- [Zn(C₃H₄N₂)₂(H₂O)₄]2+ cation in aqueous media, octahedral, singlet, ligand bound by 2 ring N, protonated at ring N ×2; ligand, in any protonation state: imidazole: B3LYP-D4/C-PCM with 12 explicit outer waters Zn–N(ligand ring) bond length (mean) 2.092 Å, average zinc–water bond length 2.203 Å, H-bond count with outer waters (solute as donor) 9, number of H-bonds accepted from outer-shell waters 2
- extra indium atom in H-free silicon oxycarbide glass containing 9% C, charge +3, mean over cells' lowest sites: r2SCAN (remark: the glass is a bond-switching model) Bader charge on the In atom 1.68 e, total magnetic moment 0 μ_B